First-principles data

DFT-PBE gives the Hg<sub>Ga</sub> defect (site 3 of 5) in As<sub>4</sub>Ga<sub>5</sub>P (Cm, #8) (on 1 of 15 sublattice sites) (remark: doubtful: it includes the strain energy of another functional's geometry) a substitution energy of 1.61 eV.

DFT (r2SCAN) gives the Y<sub>Ca</sub> defect in cotunnite-type CaH<sub>2</sub> (on 1 of 8 sublattice sites) a substitution energy of 0.65 eV.

DFT-PBE gives the Sb<sub>Ir</sub> defect in rutile-type IrO<sub>2</sub> (on 1 of 8 sublattice sites) (remark: doubtful: it includes the strain energy of another functional's geometry) a substitution energy of 0.28 eV.

PW91 predicts that the Mn<sub>In</sub> defect (site 1 of 2) in Ga<sub>2</sub>In<sub>2</sub>Se<sub>3</sub>Te (P3m1, #156) (on 1 of 8 sublattice sites) (remark: doubtful: it includes the strain energy of another functional's geometry) has a substitution energy of 0.86 eV.

DFT-PBEsol predicts that the La<sub>Zr</sub> defect in Hf<sub>2</sub>O<sub>8</sub>TiZr (P-42m, #111) (on 1 of 4 sublattice sites) has a substitution energy of 2.91 eV.

DFT-PBE predicts that the Br<sub>Te</sub> defect (3-fold site) in a sheet of Bi<sub>2</sub>GeTe<sub>4</sub> (on 1 of 16 sublattice sites) has a substitution energy of -0.10 eV.

MACE-MPA-0 (machine-learned potential) gives the Zn<sub>Sc</sub> defect (next to 2 Se and 4 Te) in Ge<sub>2</sub>Sc<sub>2</sub>SeTe<sub>4</sub> (Cm, #8) (on 1 of 8 sublattice sites) a substitution energy of 2.38 eV.

DFT-PBE gives Bi substituting for S (site 1 of 3) in In4SeS3 (Pm) (1 in 12) (remark: doubtful: it includes the strain energy of another functional's geometry) a substitution energy of 2.43 eV.

revPBE predicts that the Pt<sub>Co</sub> defect in CoFeNi (I4mm, #107) (on 1 of 9 sublattice sites) (remark: doubtful: it includes the strain energy of another functional's geometry) has a substitution energy of -0.42 eV.

DFT-PBE predicts that Cd substituting for Ag (site 2 of 2) in Ag3Cu3Sn2 (Pmm2) (under -0.75% of biaxial strain in the (100) plane (on the ordered crystal's own axes), 1 in 12) (remark: doubtful: it includes the strain energy of another functional's geometry) has a substitution energy of 0.47 eV.

DFT (r2SCAN) predicts that Zn substituting for Pd (9-fold site) in YPdAl (P31m) (1 in 9) (remark: doubtful: it includes the strain energy of another functional's geometry) has a substitution energy of 1.06 eV.

PW91 gives the Sn<sub>Ga</sub> defect in Al<sub>2</sub>GaInO<sub>6</sub> (R3, #146) (on 1 of 4 sublattice sites) (remark: doubtful: it includes the strain energy of another functional's geometry) a substitution energy of 2.75 eV.

DFT-PBEsol gives P substituting for O (site 2 of 3) in Cs3AlO3 (P21/c) (1 in 12) a substitution energy of 5.07 eV.

DFT (LDA) gives the Bi<sub>Se</sub> defect (next to 3 Ta) in Se<sub>2</sub>TaTe<sub>2</sub>W (P3m1, #156) (biaxial ε<sub>∥</sub> = +2% on (0001), doping level 1/8) (remark: doubtful: it includes the strain energy of another functional's geometry) a substitution energy of 2.28 eV.

rev-vdW-DF2 gives the Na<sub>Li</sub> defect in AlLiO<sub>2</sub> (P4<sub>1</sub>2<sub>1</sub>2, #92) (on 1 of 8 sublattice sites) (remark: doubtful: it includes the strain energy of another functional's geometry) a substitution energy of 1.04 eV.

DFT-PBE gives the Bi<sub>Ge</sub> defect (4-fold site) in Ge<sub>3</sub>N<sub>8</sub>Sn<sub>3</sub> (Imm2, #44) (on 1 of 6 sublattice sites) (remark: doubtful: it includes the strain energy of another functional's geometry) a substitution energy of 1.73 eV.

PET-OMat-S (machine-learned potential) predicts that the As<sub>Se</sub> defect in wurtzite SeZn (biaxial ε<sub>∥</sub> = +2% on (0001), doping level 1/18) has a substitution energy of 1.50 eV.

DFT-PBE predicts that the C<sub>N</sub> defect in N<sub>2</sub>NbTa (P-6, #174) (on 1 of 18 sublattice sites) (remark: doubtful: it includes the strain energy of another functional's geometry) has a substitution energy of 1.44 eV.

r²SCAN+D3(BJ)-ATM gives the Au<sub>Zn</sub> defect (site 2 of 2) in Al<sub>3</sub>InO<sub>8</sub>Zn<sub>2</sub> (Cm, #8) (on 1 of 4 sublattice sites) (remark: doubtful: it includes the strain energy of another functional's geometry) a substitution energy of 5.23 eV.

PBE+D3(BJ) predicts that the Mg<sub>Cd</sub> defect in CdLi<sub>2</sub>Pb (Fm-3m, #225) (on 1 of 8 sublattice sites) (remark: doubtful: it includes the strain energy of another functional's geometry) has a substitution energy of -0.04 eV.

DFT-PBE predicts that the Zn<sub>Hg</sub> defect in Hg<sub>3</sub>Mg<sub>5</sub> (P6<sub>3</sub>/mcm, #193) (on 1 of 12 sublattice sites) (remark: doubtful) has a substitution energy of 0.43 eV.

MACE-MPA-0 (machine-learned potential) predicts that the Ni<sub>Si</sub> defect (site 1 of 2) in BaSi<sub>4</sub>Sr (P-3m1, #164) (on 1 of 16 sublattice sites) has a substitution energy of -0.75 eV.

PET-MAD-S 1.6 (machine-learned potential) predicts that the Zn<sub>Tl</sub> defect in Mo<sub>3</sub>Te<sub>3</sub>Tl (P6<sub>3</sub>/m, #176) (on 1 of 4 sublattice sites) has a substitution energy of 1.46 eV.

DFT-PBE predicts that the Rh<sub>Ag</sub> defect in Heusler Ag<sub>2</sub>LiSn (on 1 of 16 sublattice sites) has a substitution energy of -0.24 eV.